DFT results

ordered CsPbI2Cl0.5Br0.5 [Amm2]; r2SCAN meta-GGA; mass density: 4.781 g cm⁻³; average nearest-neighbor distance: 3.210 Å; lattice parameter a: 6.395 Å; unit-cell edge length b: 11.31 Å; cell length c: 12.52 Å; mean separation ⟨d⟩ between chlorine and its 2 closest neighbors: 2.854 Å
MgO6SnY2 [R-3]; r2SCAN meta-GGA; mass density: 5.560 g cm⁻³; average nearest-neighbor distance: 2.088 Å; lattice parameter a: 5.570 Å; cell length c: 13.90 Å; Y-site bond length averaged over the 3 nearest neighbours: 2.208 Å
CuGaLa2 [Pmm2]; GGA-PBEsol; mass density: 7.349 g cm⁻³; average nearest-neighbor distance: 2.955 Å; lattice parameter a: 3.644 Å; unit-cell edge length b: 4.719 Å; cell length c: 5.402 Å; Ga-site bond length averaged over the 12 nearest neighbours: 3.199 Å
LaYHgZn [F-43m]; r2SCAN meta-GGA; mass density: 7.761 g cm⁻³; average nearest-neighbor distance: 3.249 Å; lattice parameter a: 7.504 Å; Hg-site bond length averaged over the 8 nearest neighbours: 3.249 Å